Computed values

compound, symmetry, theory, remark, highest Γ-point phonon frequency [1/cm]
LiYb₂Cl₅, C2/c, r²SCAN, without LO-TO splitting, 323
HgCd₄O₅, C2/m, r²SCAN, without LO-TO splitting, 420